| crystal | space group | functional | result | measured |
|---|---|---|---|---|
| Au5Ge2Sb2 | C2/m, #12 | r2SCAN meta-GGA | electronic density of states N(EF) with SO coupling 0.43 per eV per atom | - |
| EuCu2Si2 | I4/mmm, #139 | r2SCAN meta-GGA | shear elastic modulus 68.3 GPa; Young's modulus 167 GPa; transverse contraction ratio 0.22; D_calc 6.78 g/cc; bulk modulus 101 GPa; universal anisotropy index (5G_V/GR + KV/KR − 6) 0.23 | bulk modulus = 108 GPa (polycrystal, derived from Rayleigh wave modulus assuming bulk modulus = 2 c_R, Brillouin scattering) |